Q: What does r2SCAN+U give for rhombohedral NaCr(CO3)2 in R-3, rhombohedral?
A: The average volume of sodium atoms by Bader partitioning is 8.1 Å3, the average volume of chromium atoms by Bader partitioning is 7.8 Å3, the average volume of carbon atoms by Bader partitioning is 3.0 Å3 and the average volume of oxygen atoms by Bader partitioning is 13.3 Å3.